{"compound": "MgInGaTe4", "space_group": "#82", "method": "HSE", "calculated widest gap near the Fermi level [eV]": 2.146, "calculated gap between filled and empty levels [eV]": 2.146}
{"compound": "Mg3ZnO4", "space_group": "P4/nmm", "system": "F substituting for O (site 1 of 4), 3.12% F", "method": "r2SCAN+D3(BJ)", "calculated widest gap near the Fermi level [eV]": 2.959, "calculated gap between filled and empty levels [eV]": 0.000}
{"compound": "double perovskite barium indium tantalate", "system": "substitutional Sr impurity at the Ba site, substitution level 1/8", "method": "GGA-PBEsol", "calculated widest gap near the Fermi level [eV]": 4.323, "calculated gap between filled and empty levels [eV]": 4.323}
{"compound": "Sn2WMo2S10", "space_group": "#1", "system": "neutral W antisite on the Mo site, 30 atoms/cell", "method": "HSE", "calculated widest gap near the Fermi level [eV]": 0.758, "calculated gap between filled and empty levels [eV]": 0.758}